Computed values

[HSE06] Tl2PBi (I-42d), +3% shear strain between [001] and [110]: calculated bandgap = 0.0 eV
[PBEsol] NiAu₂In₃ intermetallic (P3m1): calculated bandgap = 0.0 eV
[rev-vdW-DF2] SnC₂O₄ (C2/c), -1% equibiaxial strain in (001): E_strain = 0.596 meV per atom, avg. in-plane stress (+ = tension) = -0.472 GPa
[r2SCAN+rVV10] FeSnPb intermetallic (Ima2), AFM stacking of FM (100) layers: total magnetic moment per atom = 0.0 Bohr magnetons per atom
[PBEsol+DMFT] Pt₃AgRu₄ intermetallic (P2/m): calculated bandgap = 0.0 eV
[HSE06] Ca₆W₂N₆O (R-3), under 3 GPa pressure: calculated bandgap = 2.1 eV
[MACE-MPA-0 (machine-learned potential)] NaCl-type BaS: speed of sound (longitudinal, polycrystalline) = 4.335 km s⁻¹, isotropic aggregate VS = 2.478 km s⁻¹, Debye temperature derived from elastic moduli = 253.6 K
[HSE06] A15 Cr₃Rh (Pm-3n): calculated bandgap = 0.0 eV [measured: band gap = 0 eV (A15, a metal, no gap)]
[SevenNet-0 (machine-learned potential)] CdPb₃Se₂Te₂ (R3m): formation energy per atom = -0.5 eV atom⁻¹
[LDA] Sn₂GeSe₃ (C2/m), C2/m-ordered (remark: doubtful: it includes the strain energy of another functional's geometry): energy relative to the ordered Immm structure = -1.932 meV per atom
[PET-OMat-S (machine-learned potential)] Ga₂Al₅As₂Sb₅ (R3m): formation energy per atom = -0.2 eV atom⁻¹
[HSE03] vanadium ruthenium germanide (V₅RuGe₂) (P-4m2), -2.4% [100] uniaxial strain: average volume per atom = 13 Å³ per atom
[SevenNet-l3i5 (machine-learned potential)] platinum silver oxide (PtAgO₂) (P2/m): formation energy per atom = -0.3 eV atom⁻¹
[PBEsol] Fe₃Al intermetallic (I4/mmm), -1% equibiaxial strain in (001): out-of-plane strain normal to (001) = 1.667 %
[r2SCAN+D3(BJ)] C₇H₆N₄O (P-1) (remark: doubtful): electron effective mass m* = 5.19 m_e
[HSE06] cesium indium antimonide (Cs₂InSb) (P2₁/m), +1% axial strain along [010] at fixed cross-section: average nearest-neighbor distance ⟨dNN⟩ = 3.440 Å, shortest In–neighbor distance in the first coordination shell = 2.943 Å, distance from In to its farthest first-shell neighbor = 2.943 Å
[PBEsol] VCrMnGe (F-43m), -2.4% uniaxial strain along [110] (remark: doubtful): orbital contribution to the magnetic moment of the most magnetic element = 0.012 μ_B, E_strain = 5.823 meV per atom, tension-positive uniaxial stress = -6.201 GPa
[PET-OMat-S (machine-learned potential)] In₅GaAs₂Sb₄ (Cm): formation energy per atom = -0.1 eV atom⁻¹
[PBE0] cobalt niobium oxide (CoNb₂O₆) (C2/m): calculated bandgap = 4.9 eV
[PBEsol] Cr4Co2CAs (P-3m1), on the lattice of Cr4Zn2CAs: total magnetic moment per atom = 0.1 Bohr magnetons per atom
[r2SCAN+rVV10] magnesium hafnium carbide (MgHf₂C) (R3m): formation energy per atom = -0.5 eV atom⁻¹
[PET-OMat-S (machine-learned potential)] gold aluminum indium selenide (AuAl₃In₂Se₈) (P-4) (remark: without LO-TO splitting): ω_max(Γ) = 370 cm⁻¹
[SG4] PuRh₃ intermetallic (Pm-3m): calculated bandgap = 0.0 eV [measured: band gap = 0 eV (AuCu3 type, metallic, no gap)]
[PET-OMat-S (machine-learned potential)] W₅TaNi₂ intermetallic (P-4m2) (remark: without LO-TO splitting): ω_max(Γ) = 284 cm⁻¹